Computed values

OFR2 run on AuAsS4 (C2/c) finished: calculated minimum direct band gap = 0.989 eV